First-principles data

Q: What does r2SCAN give for BaZn2Si2O7 (space group Cmcm)?
A: The electrons per atom (filled shells, O 2p) is 5.3 and the band centre from the valence band top (filled shells, O 2p) is -2.68 eV.

Q: What does r2SCAN+U+rVV10 give for monoclinic TlAgMnBr5 (space group C2/c)?
A: The electrons per atom (filled shells, Tl 6s) is 2.0, the band centre from the Fermi level (filled shells, Tl 6s) is -3.48 eV, the electrons per atom (filled shells, Tl 6p) is 0.8, the electrons per atom (filled shells, Ag 4d) is 9.7, the band centre from the Fermi level (filled shells, Ag 4d) is -2.82 eV and the electrons per atom (filled shells, Mn 3d) is 5.2.

Task: estimate the r2SCAN result for orthorhombic LaPt4Si (space group Cmcm).
Answer: electrons per atom (filled shells, La 5d) 2.2, band centre from the Fermi level (filled shells, La 5d) -3.53 eV, electrons per atom (filled shells, La 4f) 0.2, band centre from the Fermi level (filled shells, La 4f) -2.69 eV, electrons per atom (filled shells, Pt 5d) 9.0 and band centre from the Fermi level (filled shells, Pt 5d) -3.66 eV

Q: What does r2SCAN give for triclinic BaBi7Ti6O24 (space group P1)?
A: The electrons per atom (filled shells, Ti 3d) is 2.0, the band centre from the valence band top (filled shells, Ti 3d) is -3.24 eV, the electrons per atom (filled shells, O 2p) is 4.9 and the band centre from the valence band top (filled shells, O 2p) is -2.58 eV.

Q: What does r2SCAN give for monoclinic Pb2MoO3F4 (space group Cc)?
A: The electrons per atom (filled shells, Pb 6s) is 1.9, the band centre from the valence band top (filled shells, Pb 6s) is -4.22 eV, the electrons per atom (filled shells, Pb 6p) is 0.7, the band centre from the valence band top (filled shells, Pb 6p) is -2.84 eV, the electrons per atom (filled shells, Mo 4d) is 3.3 and the band centre from the valence band top (filled shells, Mo 4d) is -3.87 eV.

Q: What does r2SCAN+U give for Sr3CeFe2O9 (space group P-3m1)?
A: The electrons per atom (filled shells, O 2p) is 5.0 and the band centre from the Fermi level (filled shells, O 2p) is -2.62 eV.

Q: What does r2SCAN give for trigonal Pt2SbSe3 (space group P-3m1)?
A: The electrons per atom (filled shells, Se 4p) is 4.3 and the band centre from the Fermi level (filled shells, Se 4p) is -4.13 eV.

Task: estimate the r2SCAN result for orthorhombic MgIrPdGa (space group Pmmm).
Answer: electrons per atom (filled shells, Ir 5d) 8.3, band centre from the Fermi level (filled shells, Ir 5d) -2.97 eV, electrons per atom (filled shells, Pd 4d) 9.5, band centre from the Fermi level (filled shells, Pd 4d) -3.77 eV, electrons per atom (filled shells, Ga 4s) 1.1 and band centre from the Fermi level (filled shells, Ga 4s) -7.89 eV

Task: estimate the r2SCAN+rVV10 result for Cu2GeTe3 (space group Fdd2).
Answer: electrons per atom (filled shells, Cu 3d) 9.8, band centre from the Fermi level (filled shells, Cu 3d) -2.81 eV, electrons per atom (filled shells, Ge 4s) 1.5, band centre from the Fermi level (filled shells, Ge 4s) -9.75 eV, electrons per atom (filled shells, Ge 4p) 2.4 and electrons per atom (filled shells, Te 5s) 1.8

Task: estimate the r2SCAN+rVV10 result for tetragonal C16H4AgCl4N8 (space group I41/a).
Answer: electrons per atom (filled shells, Ag 4d) 9.7, band centre from the Fermi level (filled shells, Ag 4d) -2.04 eV, electrons per atom (filled shells, C 2p) 2.3, band centre from the Fermi level (filled shells, C 2p) -5.88 eV, electrons per atom (filled shells, N 2p) 3.5 and band centre from the Fermi level (filled shells, N 2p) -4.26 eV

Q: What does r2SCAN+U give for monoclinic K3Co2F7 (space group C2)?
A: The electrons per atom (filled shells, K 3p) is 6.0, the band centre from the valence band top (filled shells, K 3p) is -11.87 eV, the electrons per atom (filled shells, Co 3d) is 7.1, the band centre from the valence band top (filled shells, Co 3d) is -2.13 eV, the electrons per atom (filled shells, F 2p) is 5.8 and the band centre from the valence band top (filled shells, F 2p) is -3.62 eV.

Q: What does r2SCAN+U give for triclinic Ca2MgFe(CO3)4 (space group P-1)?
A: The electrons per atom (filled shells, Fe 3d) is 6.2, the band centre from the valence band top (filled shells, Fe 3d) is -3.22 eV, the electrons per atom (filled shells, C 2p) is 1.4, the band centre from the valence band top (filled shells, C 2p) is -7.66 eV, the electrons per atom (filled shells, O 2p) is 4.9 and the band centre from the valence band top (filled shells, O 2p) is -4.81 eV.

Q: What does r2SCAN give for monoclinic CuGeSiP3 (space group Cm)?
A: The electrons per atom (filled shells, Cu 3d) is 9.7, the band centre from the Fermi level (filled shells, Cu 3d) is -3.62 eV, the electrons per atom (filled shells, Ge 4s) is 1.3, the band centre from the Fermi level (filled shells, Ge 4s) is -10.83 eV, the electrons per atom (filled shells, Ge 4p) is 2.4 and the electrons per atom (filled shells, Si 3p) is 2.4.

Q: What does r2SCAN give for tetragonal LaIr4Ge6 (space group I-42m)?
A: The electrons per atom (filled shells, La 5d) is 2.1, the band centre from the Fermi level (filled shells, La 5d) is -3.94 eV, the electrons per atom (filled shells, La 4f) is 0.2, the band centre from the Fermi level (filled shells, La 4f) is -2.56 eV, the electrons per atom (filled shells, Ir 5d) is 8.0 and the band centre from the Fermi level (filled shells, Ir 5d) is -3.97 eV.

Task: estimate the r2SCAN result for monoclinic AuZnSb2 (space group Cm).
Answer: electrons per atom (filled shells, Au 5d) 9.7, band centre from the Fermi level (filled shells, Au 5d) -4.68 eV, electrons per atom (filled shells, Zn 3d) 10, band centre from the Fermi level (filled shells, Zn 3d) -7.46 eV, electrons per atom (filled shells, Sb 5s) 1.8 and band centre from the Fermi level (filled shells, Sb 5s) -9.13 eV

Task: estimate the r2SCAN result for trigonal AcRhSnO6 (space group P-31c).
Answer: electrons per atom (filled shells, Rh 4d) 6.6, band centre from the Fermi level (filled shells, Rh 4d) -4.24 eV, electrons per atom (filled shells, Ac 6d) 0.9, band centre from the Fermi level (filled shells, Ac 6d) -3.46 eV, electrons per atom (filled shells, Ac 5f) 0.4 and band centre from the Fermi level (filled shells, Ac 5f) -2.93 eV